Calculated properties

Ca–Kr pair (neutral atoms, isolated), lowest electronic state found, spin-unrestricted | scalar-relativistic MP2 (remark: less sure, as one determinant describes the pair poorly; unlike r2SCAN's) | N↑ − N↓ at 1.1 Å separation 2
an isolated pair of neutral Ga and Pt atoms, lowest electronic state found, spin-unrestricted | scalar-relativistic Hartree-Fock (remark: unlike r2SCAN's) | N↑ − N↓ at 0.9 Å separation 3 | N↑ − N↓ at 1 Å separation 3
Mg–Hg pair (neutral atoms, isolated), lowest electronic state found, spin-unrestricted | scalar-relativistic ωB97M-V (remark: unlike r2SCAN's) | N↑ − N↓ at 0.8 Å separation 0.00 | N↑ − N↓ at 1.4 Å separation 0.00 | N↑ − N↓ at 1.5 Å separation 0.00
P–Lu pair (neutral atoms, isolated), lowest electronic state found, spin-unrestricted | scalar-relativistic LDA (remark: unlike r2SCAN's) | N↑ − N↓ at 1.2 Å separation 0.00
neutral P atom interacting with a second neutral P atom in vacuum, lowest electronic state found, spin-unrestricted | scalar-relativistic r2SCAN | N↑ − N↓ at 1.5 Å separation 0.00 | N↑ − N↓ at 1.6 Å separation 0.00 | N↑ − N↓ at 1.8 Å separation 0.00
Ni–Xe pair (neutral atoms, isolated), lowest electronic state found, spin-unrestricted | scalar-relativistic r2SCAN | N↑ − N↓ at 0.9 Å separation 0.00 | N↑ − N↓ at 1 Å separation 0.00 | N↑ − N↓ at 1.1 Å separation 0.00 | N↑ − N↓ at 1.2 Å separation 0.00 | N↑ − N↓ at 1.3 Å separation 0.00 | N↑ − N↓ at 1.4 Å separation 0.00
an isolated pair of neutral Mn and Sn atoms, lowest electronic state found, spin-unrestricted | scalar-relativistic r2SCAN | N↑ − N↓ at 0.8 Å separation 1 | N↑ − N↓ at 1 Å separation 5 | N↑ − N↓ at 1.2 Å separation 3 | N↑ − N↓ at 1.5 Å separation 5 | N↑ − N↓ at 1.6 Å separation 5
an isolated pair of neutral He and Tl atoms, lowest electronic state found, spin-unrestricted | scalar-relativistic r2SCAN | N↑ − N↓ at 0.8 Å separation 1 | N↑ − N↓ at 0.9 Å separation 1 | N↑ − N↓ at 1 Å separation 1 | N↑ − N↓ at 1.1 Å separation 1 | N↑ − N↓ at 1.2 Å separation 1 | N↑ − N↓ at 1.3 Å separation 1
Cl–Xe pair (neutral atoms, isolated), lowest electronic state found, spin-unrestricted | scalar-relativistic r2SCAN | N↑ − N↓ at 2.2 Å separation 1 | N↑ − N↓ at 2.4 Å separation 1 | N↑ − N↓ at 2.6 Å separation 1 | N↑ − N↓ at 2.8 Å separation 1
F–Co pair (neutral atoms, isolated), lowest electronic state found, spin-unrestricted | scalar-relativistic Hartree-Fock (remark: unlike r2SCAN's) | N↑ − N↓ at 0.35 Å separation 0.00 | N↑ − N↓ at 1.3 Å separation 4 | N↑ − N↓ at 1.4 Å separation 4 | N↑ − N↓ at 1.5 Å separation 4
Ga–Mo pair (neutral atoms, isolated), lowest electronic state found, spin-unrestricted | scalar-relativistic r2SCAN | N↑ − N↓ at 0.7 Å separation 1 | N↑ − N↓ at 0.8 Å separation 1 | N↑ − N↓ at 0.9 Å separation 1 | N↑ − N↓ at 1 Å separation 1 | N↑ − N↓ at 1.1 Å separation 1 | N↑ − N↓ at 1.2 Å separation 1
Li–Si pair (neutral atoms, isolated), lowest electronic state found, spin-unrestricted | scalar-relativistic r2SCAN | N↑ − N↓ at 0.6 Å separation 1 | N↑ − N↓ at 0.7 Å separation 1 | N↑ − N↓ at 0.8 Å separation 1 | N↑ − N↓ at 0.9 Å separation 1 | N↑ − N↓ at 1 Å separation 1 | N↑ − N↓ at 1.1 Å separation 1
V–Tc pair (neutral atoms, isolated), lowest electronic state found, spin-unrestricted | scalar-relativistic PBE0 (remark: unlike r2SCAN's) | N↑ − N↓ at 0.45 Å separation 2 | N↑ − N↓ at 0.5 Å separation 2
N–Re pair (neutral atoms, isolated), lowest electronic state found, spin-unrestricted | scalar-relativistic ωB97M-V (remark: unlike r2SCAN's) | N↑ − N↓ at 1.3 Å separation 2 | N↑ − N↓ at 1.4 Å separation 2 | N↑ − N↓ at 1.5 Å separation 2
N–Si pair (neutral atoms, isolated), lowest electronic state found, spin-unrestricted | scalar-relativistic r2SCAN | N↑ − N↓ at 0.1 Å separation 3 | N↑ − N↓ at 0.125 Å separation 1 | N↑ − N↓ at 0.2 Å separation 1 | N↑ − N↓ at 0.25 Å separation 1 | N↑ − N↓ at 0.3 Å separation 1 | N↑ − N↓ at 0.35 Å separation 1
Kr–Rh pair (neutral atoms, isolated), lowest electronic state found, spin-unrestricted | scalar-relativistic r2SCAN (remark: spin-contaminated, so the true ground state's may differ) | N↑ − N↓ at 0.35 Å separation 1